{"formula": "NiO6Pr2Ti", "sg": "No. 225", "case": "under an applied pressure of 4 GPa", "xc": "MACE-MPA-0 (machine-learned potential)", "volume [Å^3/atom]": 11.8}
{"formula": "HfNb2Si4Ti", "sg": "No. 6", "case": "(100) plane strained biaxially by +1.5%", "xc": "rev-vdW-DF2", "DOS within ~0.2 eV of EF [states/eV per atom]": 0.515}
{"formula": "rutile VO2", "sg": "P42/mnm", "case": "spins ferromagnetic", "xc": "LDA+U", "DOS within ~0.4 eV of EF [states/eV per atom]": 0.550, "spin polarisation near the Fermi level [%]": 100, "highest spin magnetic moment among all atomic sites [Bohr magnetons]": 1.157}
{"formula": "GeO8SiTi2", "sg": "No. 44", "case": "(001) plane strained biaxially by -2%", "xc": "r2SCAN", "longest Ge bond length in the first coordination shell [Å]": 1.906, "perpendicular strain ε⊥ along the (001) normal [%]": 1.417}
{"formula": "GeSc2S4", "sg": "I-4m2", "xc": "PBE", "remark": "doubtful", "mean clamped-ion dielectric constant": 13.05, "zero-frequency electronic refractive index (directional average)": 3.613}
{"formula": "AlGa3InP5", "sg": "No. 8", "case": "with the lattice vectors of InGa3AlAs5", "xc": "LDA", "electron band mass [m_0]": 0.03}
{"formula": "Pb2Zn", "sg": "No. 140", "xc": "PET-OMAD-S (machine-learned potential)", "volume [Å^3/atom]": 24.9}
{"formula": "beta-brass (CuZn)", "sg": "No. 221", "case": "(110) plane strained biaxially by -3.6%", "experimental value": "unstrained CuZn (Pm-3m): band gap = 0 eV (metallic, no gap)", "xc": "PBE", "computed bandgap energy [eV]": 0.00}
{"formula": "B2 RuZr", "case": "(001) plane strained biaxially by +2.4%", "xc": "r2SCAN", "softest optical mode frequency at q = 0 (negative if unstable) [1/cm]": 170.7}
{"formula": "Ga5Al5C6As2", "sg": "P3m1", "case": "+0.5% biaxial strain in the (0001) plane", "xc": "PET-OMat-S (machine-learned potential)", "volume [Å^3/atom]": 14.4}
{"formula": "CaMg2Sb2", "sg": "No. 164", "xc": "PBEsol+D3(BJ)-ATM", "electron band mass [m_0]": 0.30}
{"formula": "ordered Hf0.5Zr0.5S2", "sg": "No. 115", "xc": "r2SCAN", "computed Eg (direct) [eV]": 1.218}
{"formula": "ReSe8W3", "sg": "No. 187", "case": "-0.8% strain applied along the [11-20] axis", "xc": "PBE+D3(BJ)", "net magnetic moment μ [μB/atom]": 0.02}
{"formula": "Al3AsP2", "sg": "No. 156", "xc": "SCAN", "electron band mass [m_0]": 0.32}
{"formula": "B2NP", "sg": "No. 156", "case": "under an applied pressure of 3 GPa", "xc": "r2SCAN+D3(BJ)", "lattice parameter along the a axis [Å]": 2.694, "lattice parameter c [Å]": 18.20, "mass density [g/cm3]": 2.901, "average nearest-neighbour interatomic distance [Å]": 1.677, "shortest P–neighbor distance in the first coordination shell [Å]": 1.797, "longest P bond length in the first coordination shell [Å]": 1.913}
{"formula": "BiGe2SbSe5", "sg": "No. 160", "xc": "r2SCAN+rVV10", "remark": "doubtful: the gap is so narrow that the bands may be crossed or inverted", "computed bandgap energy [eV]": 0.10}